DFT results

4H-CSi, beryllium dopant on a carbon site (Be_C), 4H polytype, charge +1, spin 3/2, on the quasi-cubic site of C, about C3v symmetry, nucleus: C with 4 Si at 1.87 to 1.89 Å, 3.12 Å from the atom with the most spin, mean of 6 alike / r²SCAN on HSE06 geometries (remark: this charge is never the stable one) / Voronoi atomic spin population ρ 0.070 electrons
w-AlN, germanium dopant on an aluminum site complexed with a beryllium dopant on an aluminum site (Ge_Al–Be_Al), charge -1, spin 1/2, about Cs symmetry, nucleus: Be with 4 N at 1.79 to 1.84 Å, part of the defect, 3.15 Å from the atom with the most spin / DD-PBE0 on HSE06 geometries (remark: this charge is never the stable one) / isotropic hyperfine coupling constant for ⁹Be -2.79 MHz / ⁹Be anisotropic hyperfine parameter b (A∥ = a + 2b) -0.47 MHz / ⁹Be quadrupole coupling constant 0.05 MHz / Voronoi atomic spin population ρ 0.013 electrons
isolated In atom on defective free-standing ML 1T-SnS2 (one V_S, upper S sublayer) / RPBE on r²SCAN+rVV10 geometries (remark: the same calculation in r2SCAN+rVV10 missed its lab check) / energy of the lowest-energy site referenced to the adatom on the pristine sheet -0.30 eV
rutile O2Sn, chromium dopant on a tin site (Cr_Sn), most stable geometry for each charge state / hybrid DFT (HSE06) (remark: the spin is unsure; the supercell may bias an open shell's anisotropy; not checked against measurements) / P_min (q = +1, EF at VBM), lowest principal value of the elastic dipole tensor Pij (P > 0 for expansion) -15.3 eV / second-largest principal value of the elastic dipole tensor Pij at q = +1 with the Fermi level at the valence band edge (positive sign for expansion) -13.6 eV / highest principal component of the elastic dipole tensor, P_max (charge state +1, Fermi level at the valence band maximum, positive for expansion of the host) -10.0 eV
sinoite (N2OSi2), antisite oxygen on the nitrogen sublattice complexed with an aluminum dopant on a silicon site (O_N–Al_Si), charge -1, spin 1/2, about C1 symmetry, nucleus: Al with 2 O at 1.71 to 1.74 Å and 2 N at 1.83 to 1.84 Å, part of the defect, 3.65 Å from the atom with the most spin / DD-PBE0 on HSE06 geometries (remark: this charge is never the stable one; the sign means little, as η is near 1) / ²⁷Al quadrupolar coupling constant -2.93 MHz
SnF4(001), reaction Sn(dmae)* + F* + Hdmae(g) → Sn(dmae)2* + HF(g) (dmae = 2-dimethylaminoethoxide) at a top Sn atom (originally bonded to 6 F), 1.65 nm² cell / rev-vdW-DF2//r²SCAN+rVV10 (remark: not checked against measurements) / ligand uptake energy (negative = exothermic) 0.01 eV
clean TiN(100) surface, B atom (bonded to 3 C, and to N of the surface) of intact adsorbed BMe3, coverage = 0.86/nm2 / PBEsol ΔSCF on r²SCAN+rVV10 geometries (remark: not checked against measurements; the hole is probably overscreened in this small cell) / core-level B 1s binding-energy shift (relative to B bonded to 3 C in gaseous BMe3, after adding the adsorbate-free surface's work function) -3.03 eV
isolated Ru adatom at the A-type step (square microfacet) of Ru(0001), with every third edge site occupied by Si / DFT-PBEsol (remark: the same calculation in r2SCAN+rVV10 missed its lab check on metal adatoms; functionals disagree on its spin; the added element's arrangement is assumed) / E_ads(step foot) relative to the gas-phase atom (negative = exothermic) -7.343 eV
amorphous HfO2 with 6.7 OH per nm², S atom (bonded to 4 F) of intact adsorbed SF4, coverage 0.84 per nm² / PBEsol ΔSCF on r²SCAN+rVV10 geometries (remark: not checked against measurements; one small patch, and a learned potential made the glass; less sure, as electrons probably drifted into a level that the hole pulls down) / S 2p3/2 binding energy shift relative to S bonded to 4 F in gas-phase SF4 -2.59 eV
OH-terminated amorphous InGaZnO4 (6.9 OH nm⁻²), band of the O-H stretch of weakly hydrogen-bonded OH bonded to Ga (one mode per cell) at the reacting site before the step O-H* + O-AlMe2* → (O)2AlMe* + CH4 (earlier: AlMe3 monomer binds at O-H and loses Me as CH4), A_cell = 1.2 nm² / r²SCAN+rVV10 (remark: one small patch, and a learned potential made the glass; noisy force constants) / longitudinal Cartesian force constant between the bonded atoms 48.6 eV/Å²
ordered Hf0.5Zr0.5O2 in #7, yttrium dopant on a zirconium site complexed with a fluorine dopant on an oxygen site (Y_Zr–F_O), ferroelectric orthorhombic phase with alternating (001) planes of Hf and Zr, q = 0, at the O site neighboring 2 Zr at 2.04–2.16 Å and 1 Hf at 2.13 Å / DFT (r2SCAN) (remark: such values missed their lab check) / initial-state ΔBE(O 1s) vs. defect-free crystal (single atom at r = 4.8 Å from defect center) 0.17 eV / initial-state ΔBE(O 1s) vs. defect-free crystal (single atom at r = 4.9 Å from defect center) 0.21 eV
GeSe with an amorphous structure, reaction Ge-Ge + HCl → Ge-Cl + H-Ge of one molecule with one Ge-Ge bond, at a representative 2.5 Å bond whose attacked Ge binds 3 Se and 1 Ge and whose leaving Ge binds 4 Ge at 82°, 107° and 112° to the bond / transition-state theory on r²SCAN+rVV10 (remark: not checked against measurements; a learned potential made the glass; other bonds change too; no tunnelling or back reaction) / common logarithm of the preexponential factor A in s⁻¹ (T = 25 °C, zero-point contribution included) 14.5 / log10 of the reaction rate constant k in s⁻¹ at 400 °C, starting from the molecular precursor state beside the bond 5.8 / reaction rate per bond at 400 °C in equilibrium with a gas reservoir at 1 bar (log10 of the value in s⁻¹) -6.1 / common logarithm of the preexponential factor A in s⁻¹ (T = 400 °C, zero-point contribution included) 13.9 / log10 of the reaction rate constant k in s⁻¹ at 900 °C, starting from the molecular precursor state beside the bond 9.1 / reaction rate per bond at 900 °C in equilibrium with a gas reservoir at 1 bar (log10 of the value in s⁻¹) -0.8